Computed values

Task: estimate the r2SCAN+rVV10 result for HCl adsorbed on AlN(10-10) with one NH<sub>2</sub> on each top Al and one H on each top N (coverage 1.08 × 10¹⁴ cm⁻², molecular state) (remark: at best metastable, as a reacted form is lower in r2SCAN+rVV10).
Answer: shortest nonbonded Cl···H distance between adsorbate Cl and surface H 2.72 Å and largest Δd(Cl-H) on adsorption 0.005 Å